DFT results

r2SCAN predicts that AuHf4N2Sn (P-6m2, no. 187) has a ΔHf of -1.15 eV/atom.
r2SCAN gives ordered LaGa0.5Al1.5 (Fmmm, no. 69) a single-crystal elastic constant C44 of 52.7 GPa, a single-crystal elastic constant C55 of 58.3 GPa and a single-crystal elastic constant C66 of 52.8 GPa.
r2SCAN+rVV10 predicts that BaMnS3Sr (Cmcm, no. 63) has a ΔHf of -1.99 eV/atom.
r2SCAN predicts that YScIrZn (F-43m) has a Drude plasma frequency of 5.06 eV, a Fermi-surface rms average of vF of 5.91 ×10⁵ m/s and an interconnect figure of merit ρλ of 11.6 ×10⁻¹⁶ Ω m².
r2SCAN + spin-orbit coupling predicts that KP5 (Pmc21, no. 26) has a magnitude of the valence-band spin splitting of 0.00 meV and a magnitude of the conduction-band spin splitting of 0.00 meV.
r2SCAN gives CLa2RuZn (P4/mmm, no. 123) a principal component of the electric field gradient at the carbon site of -3.65 ×10²¹ V/m² and a ηQ(C) of 0.00.
r2SCAN+rVV10 gives CsK3Sb2Zn (P63/mmc, no. 194) an average Bader volume of Cs of 44.5 Å^3, an average Bader volume of K of 25.6 Å^3, an average Bader volume of Zn of 29.2 Å^3 and an average Bader volume of Sb of 63.9 Å^3.
r2SCAN predicts that Sr4Th3PuN8 (R-3m) has a hull distance of 18 meV per atom, a cohesive energy per atom of 5.63 eV/atom, a ρ_calc of 8.14 g/cm³ and a spin-orbit-corrected formation energy per atom of -1.475 eV/atom.
GW (G₀W₀@HSE06) predicts that Ag2GeSeTe2 (Cmc21, no. 36) has a Z(VBM) of 0.75 and a CBM quasiparticle weight Z of 0.76.
r2SCAN gives Be5Pd (F-43m, no. 216) a mean net atomic charge of Pd from Bader analysis of -3.19 e and a mean net atomic charge of Be from Bader analysis of 1.42 e.
r2SCAN gives LaNiPt3B (P6/mmm) a nearest-neighbour Pt–B distance of 2.22 Å, a nearest-neighbour Ni–Pt distance of 2.63 Å, a nearest-neighbour La–Ni distance of 3.15 Å and a nearest-neighbour La–Pt distance of 3.15 Å.
r2SCAN+rVV10 gives Au4Br3Cs8H (R-3m, no. 166) a Br 4p PDOS per atom integrated over occupied states of 5.8 and an occupied Br 4p band centre relative to the VBM of -2.38 eV.